DFT results

* CsAgO (space group I4/mmm), interstitial O, in the growth that favours it most: r2SCAN+rVV10 with HSE06 band edges (remark: further charges may be stable) charge-state 0 formation energy (E_F at the VB maximum) 1.75 eV, charge-state -1 formation energy (E_F at the VB maximum) 2.85 eV, charge-state -2 formation energy (E_F at the VB maximum) 5.25 eV
* Ge8Se7S (space group P-1), Se-on-Ge antisite, site 2i at 0.35 0.46 0.12, in the growth that favours it most: r2SCAN+rVV10 with HSE06 band edges (remark: further charges may be stable) charge-state +2 formation energy (E_F at the VB maximum) 1.97 eV, charge-state +1 formation energy (E_F at the VB maximum) 1.97 eV, charge-state 0 formation energy (E_F at the VB maximum) 1.91 eV, charge-state -2 formation energy (E_F at the VB maximum) 3.37 eV
* delafossite CuInO2 (space group R-3m), Mg on Cu's site, in the growth that favours it most: r2SCAN with HSE06 band edges charge-state +1 formation energy (E_F at the VB maximum) 1.00 eV, charge-state 0 formation energy (E_F at the VB maximum) 2.59 eV
* arsenopyrite-type RuSbTe, Ru-site vacancy, in the growth that favours it most: r2SCAN with HSE06 band edges (remark: further charges may be stable) charge-state +2 formation energy (E_F at the VB maximum) 1.72 eV, charge-state +1 formation energy (E_F at the VB maximum) 1.52 eV, charge-state 0 formation energy (E_F at the VB maximum) 2.03 eV, charge-state -1 formation energy (E_F at the VB maximum) 2.66 eV, charge-state -4 formation energy (E_F at the VB maximum) 5.98 eV
* bulk Janus 3R-MoSeS, S-site vacancy, in the growth that favours it most: r2SCAN+rVV10 with HSE06 band edges charge-state +1 formation energy (E_F at the VB maximum) 2.25 eV, charge-state 0 formation energy (E_F at the VB maximum) 1.76 eV, charge-state -1 formation energy (E_F at the VB maximum) 2.63 eV, charge-state -2 formation energy (E_F at the VB maximum) 3.94 eV
* rhombohedral LaAlO3 (space group R-3c), O vacancy, in the growth that favours it most: r2SCAN with HSE06 band edges (remark: further charges may be stable) charge-state +2 formation energy (E_F at the VB maximum) -6.36 eV, charge-state +1 formation energy (E_F at the VB maximum) -2.85 eV, charge-state 0 formation energy (E_F at the VB maximum) 1.10 eV
* LiMg2InSe4 (space group Pmn21), N substitutional on Se, site 2a at 0 0.83 0.12, in the growth that favours it most: r2SCAN+rVV10 with HSE06 band edges charge-state +3 formation energy (E_F at the VB maximum) 2.79 eV, charge-state +2 formation energy (E_F at the VB maximum) 2.96 eV, charge-state 0 formation energy (E_F at the VB maximum) 2.97 eV, charge-state -1 formation energy (E_F at the VB maximum) 3.91 eV
* Cu2ZnSiSe2S2 (space group C2), Mg substitutional on Cu, in the growth that favours it most: r2SCAN with HSE06 band edges charge-state +1 formation energy (E_F at the VB maximum) 0.07 eV, charge-state 0 formation energy (E_F at the VB maximum) 2.10 eV, charge-state -1 formation energy (E_F at the VB maximum) 4.51 eV